Calculated properties

methyl-functionalized amorphous SiO2 (model of SiOCH) with 2.8 Si-CH3/nm² and 1.4 OH/nm², reaction Ru(PhEt)(Et-chd) → Ru(PhEt)* + Et-chd (Ru(PhEt)(Et-chd) = (1-ethyl-1,4-cyclohexadiene)(ethylbenzene)ruthenium), 1.45 nm² cell; ωB97M-V//r2SCAN+rVV10 (remark: r2SCAN+rVV10 missed its lab check on barriers; a lower path may exist; from a constrained structure, not a true saddle; one patch of a glass that a learned potential made; the slab may have a lower form); energy barrier with respect to the adsorbed state: 1.77 eV; TS energy relative to separated reactants: 0.74 eV
Zr(NMe2)4 adsorbed on 4H-SiC(0001), with one OH on each top Si atom, coverage 1.02 per nm², reacted: ZrC8H26N4 (with H2 from the surface, on O); r2SCAN+rVV10 (remark: not checked against measurements; an idealized termination; other products may be lower); adsorption energy of the reacted state relative to the gas-phase molecule (negative if exothermic): -2.74 eV
amorphous InGaZnO4 of low density (4.75 g/cm³), Zn atom (with a share of the trapped electrons; neighbours O at 1.96 and 1.97 Å; nearest metal Ga at 2.40 Å; 4.02 Å from the defect) at an O vacancy holding one H (charge -1; as H on metal; the missing O was bonded to 1 Ga and 3 Zn; nearest metals Ga at 1.7 Å, Zn at 1.8 Å, Zn at 2.1 Å, Ga at 3.7 Å and In at 3.7 Å); r2SCAN (remark: a learned potential made the glass; it may ionize in a larger cell; metals trap two of the electrons, and in HSE06 such forms are almost never as stable as charge +1); defect-induced increase in the s-electron population of the atom's sphere: 0.07
oxygen interstitial in a-In2O3, charge -2, as an oxide ion, with O bonded to In at 2.10 Å, In at 2.12 Å, In at 2.18 Å; r2SCAN (remark: a learned potential made the glass); highest local vibrational mode frequency of the defect (harmonic, frozen host): 536 1/cm; Bader charge on that O atom: -1.27 e
P2* → 2 P* on Ir(111); rev-vdW-DF2; breaking P–P bond length in the transition state: 2.37 Å; modulus of the imaginary harmonic frequency of the transition structure on a rigid slab: 80 1/cm; Bader charge on the adsorbate in the transition state (net): 0.38 e; zero-point energy correction to the forward activation energy: -0.01 eV
Sb_Ga in free-standing monolayer GaTe; rev-vdW-DF2 (remark: a lower bound, as the guest's own compounds aren't counted; not checked against measurements); formation energy of the neutral defect (Ga-rich, Sb from solid Sb): 1.69 eV; formation energy of the neutral defect (Te-rich, Sb from solid Sb): 1.11 eV
reaction Al(CH3CH(CH2)CH3)2(CH3CH(CH3)O)* → Al(CH3CH(CH2)CH3)(CH3CH(CH3)O)* + CH3CH(CH2)CH3* on Al-terminated Al3Ti(110); r2SCAN+rVV10//rev-vdW-DF2 (remark: this method puts whole depositions too far uphill); reaction energy with each species adsorbed separately: -0.23 eV
Pca2_1 HfO2 (110) slab in vacuum (8 cation layers), polar axis c, at +3% biaxial strain, bare; one-shot HSE06 on r2SCAN+rVV10 orbitals and geometries (remark: this method missed its lab check; the k-mesh can miss a band edge); mean bulk-based ionization potential (IP) of the top and bottom surfaces: 6.99 eV
SiF2CH3(ads) → SiFCH3(ads) + F(ads) on the Mo(110) surface; RPBE//rev-vdW-DF2; activation energy from the adsorbed reactant: 0.63 eV
perovskite superlattice with SrTiO3 and SrZrO3 layered parallel to the (111) plane, 2 and 2 cation planes in turn, stress-free, space group Pc, pseudocubic axes a ≤ b ≤ c, single domain at 0 K and fixed strain; PBEsol (remark: the same calculation in r2SCAN+rVV10 missed its lab check; omits the quantum motion that keeps real SrTiO3 non-polar); average static dielectric constant: 156; cross-plane static dielectric constant κ: 91.8; static relative permittivity along the a axis: 140; b-axis static k value: 164; static dielectric constant along c: 164
H2O adsorbed on a free monolayer of WSe2, coverage 0.66 per nm², intact; rev-vdW-DF2//r2SCAN+rVV10 (remark: not checked against measurements); adsorption energy E_ads (negative = exothermic): -0.12 eV
solid Ir(C6H8)(C5H4Me) (C6H8 has SMILES C1=CCCC=C1), molecular crystal, space group P21/c, 4 formula units per primitive cell; r2SCAN-D4//rev-vdW-DF2 (remark: the same calculation in rev-vdW-DF2 missed its lab check on differences between like compounds); E_sub (no ZPE or thermal corrections): 95.9 kJ mol⁻¹; ΔH_subl at T = 298 K: 90.2 kJ mol⁻¹; D4 contribution to ΔE_sub (static): 62.0 kJ mol⁻¹
ferroelectric LiTaO3, substitutional Sb impurity at the Ta site (Sb_Ta); DD-RSH-CAM (remark: the carriers may be the host's own; a charge may not be stable); charge-state transition level (+2/+1) referenced to the VBM: 1.24 eV; charge-state transition level (+2/+1) under the CBM: 5.39 eV
orthorhombic antipolar Hf0.5Zr0.5O2 (space group No. 61, Pbca) containing nickel on 6.25% of its cation sites and charge-balancing oxygen vacancies on 3.12% of its O sites, stress-free, one quasi-random Hf15Zr15Ni2O62 cell; HSE06 on r2SCAN+rVV10 geometries (remark: not checked against measurements); relative energy with respect to the ferroelectric Pca2_1 phase: -2.1 meV per formula unit
Cu_3/(2×1)-O/W(110) (θ_O = 0.5 ML, O at 3-fold hollow sites), lowest flat-lying form; r2SCAN+rVV10; minimum Cu–Cu distance within the cluster: 2.52 Å; shortest distance to a surface W atom: 2.46 Å; Σq_Bader over the cluster atoms: -0.18 e; net spin magnetisation of the cluster by Hirshfeld partitioning: 0.0 Bohr magnetons; adhesion energy relative to the free cluster frozen in its supported geometry (positive = bound): 7.23 eV
magnesium- and titanium-codoped wurtzite AlN, with 16.7% and 16.7% of cation sites occupied, respectively, (0001) film at -3% biaxial strain, one quasi-random Al32Mg8Ti8N48 cell, single domain; PBEsol (remark: not checked against measurements); C11: 344 GPa; C12: 164 GPa; C13: 124 GPa; C33: 323 GPa; C44: 76 GPa
diamond cubic Si (space group Fd-3m), interstitial Al, charge +2, spin 1/2, about Td symmetry, nucleus: Al with 10 Si at 2.48 to 2.77 Å, part of the defect and with the most spin; r2SCAN on HSE06 geometries (remark: the isotropic part lacks core polarization); ²⁷Al Fermi contact coupling A_iso: 1260 MHz; ²⁷Al anisotropic hyperfine constant b (A∥ = a + 2b): 0.00 MHz
clean TiO2-terminated (001) surface of tetragonal SrTiO3, etch step CF3I(g) → CF3 (on 1 O and 1 Ti) + I (on 1 Ti) (CF3I breaking its C-I bond), 1.21 nm² cell; r2SCAN+rVV10 (remark: not checked against measurements); reaction barrier with respect to the adsorbed reactant: 1.98 eV; TS energy relative to separated reactants: 1.39 eV; transition-state energy relative to the final state, ETS − EFS: 4.02 eV; effective barrier, defined as the largest rise from any state to a later state: 1.98 eV
SnO2:W (P42/mnm, 6.25% of the Sn sublattice, [W] = 1.7×10²¹ cm⁻³), periodic array of neutral dopants, at the undoped r2SCAN lattice, no spin-orbit coupling; TASK on r2SCAN geometries (remark: the same calculation in HSE06 missed its lab check; dopant states pin the Fermi level, so the carrier count is an estimate); calculated change in the gap between the host-like VBM and CBM on doping: 0.176 eV
B–O hydrolysis assisted by NH3(aq) in borosilicate glass modeled as the B(OH)2–OSi(OH)3 cluster, 3 further explicit waters, etchant at 1 mol/L, associative path; r2SCAN-D4/SMD//B3LYP-D4 (remark: this method missed its lab check); activation free energy at 25 °C (largest rise from the reactants or any earlier minimum): 33.9 kJ mol⁻¹; decadic logarithm of the Eyring–Polanyi rate per bond in s⁻¹ at 25 °C with etchant at 1 mol dm⁻³: 6.9
the fcc Rh(111) / 7.1 C atoms per nm² / fcc Rh(111) junction, listed from the bottom up, close-packed rows parallel, the two leads twinned; PBEsol + Landauer transport (remark: the same calculation in r2SCAN missed its lab check on sharp joins of pure metals; an idealized interface); area-normalized resistance: 0.378 fΩ m²; mean electron reflectance: 45.0 %; Landauer conductance per unit area: 1.191 ×10¹⁵ S/m²
C2H6 on AlN(0001) with the top Al atoms 75% NH2- and 25% NH3-covered, coverage 1.00 per nm², intact; HSE06-D3//r2SCAN+rVV10 (remark: not checked against measurements; the slab has an unscreened polarization field); adsorption energy E_ads (negative = exothermic): -0.22 eV
SiH3(NiPr2) on the bare Ta-terminated θ-TaN(0001) surface, coverage 1.12 per nm², intact; r2SCAN+rVV10 (remark: the surface is metastable, as it has a lower form; at best metastable, as a reacted form is lower in r2SCAN+rVV10); deformation energy of the substrate: 0.13 eV; adsorbate distortion energy: 2.47 eV; interaction energy between the distorted adsorbate and distorted surface: -6.31 eV; nonlocal vdW term of the adsorption energy: -0.91 eV
elementary step *Ru(tmm)(CO)2 → *Ru(CO)2 + *tmm over Ru(0001), tmm: trimethylenemethane; rev-vdW-DF2 (remark: the saddle has no imaginary mode on a rigid slab); d(Ru–C) at the transition state for the bond being cleaved: 3.35 Å; Bader charge on the adsorbate in the transition state (net): -1.12 e; zero-point energy correction to the forward activation energy: -0.07 eV